First-principles data

According to DFT-HSE06, Zr substituting for Sr in Sr2AlNbO6 (Fm-3m) (1 in 8) has a lattice parameter a of 7.776 angstrom and a change in cell volume per atom of 0.233 %. According to TM, the (100) surface of tetragonal Pd₂Si (P4/nmm) (9.3 Å film) (remark: doubtful: it includes the strain energy of another functional's geometry) has a γ_surf of 1.69 J/m^2. According to HSE06+D3(BJ), W2TiMoS8 (P3m1) has a N(E) within ~0.4 eV of E_F of 0.091 states/eV per atom. According to SevenNet-0 (machine-learned potential), a neutral Ca interstitial in CaMn2NAs (Cmcm) (30-atom cell, from the pure elements) has a ΔE_f of 2.78 eV.